First-principles data

Ga3Al2InN3P3 in P31m, +3% biaxial strain in the (11-20) plane, other dimensions held
functional: DFT-PBEsol
E_strained − E_unstrained: 21.16 meV/atom
average in-plane normal stress (+ tensile, − compressive): 6.931 GPa

La2O2Te in I4/mmm, +2% biaxial strain in the (001) plane, other dimensions held
functional: DFT-PBE
E_strained − E_unstrained: 9.433 meV/atom
average in-plane normal stress (+ tensile, − compressive): 3.345 GPa

Sc3InAl2N6 in Cm, +1.5% biaxial strain in the (001) plane
functional: SevenNet-l3i5 (machine-learned potential)
E_strained − E_unstrained: 6.165 meV/atom
average in-plane normal stress (+ tensile, − compressive): 5.983 GPa

NiAs-type barium monoxide, biaxial ε_∥ = -0.5%, (0001) plane
functional: PBE+D3(BJ)
E_strained − E_unstrained: 0.593 meV/atom
average in-plane normal stress (+ tensile, − compressive): -0.811 GPa